First-principles data

We ran DFT (r2SCAN) on Ta3O7F [No. 65] and found that its formation energy is -3.2 eV/atom.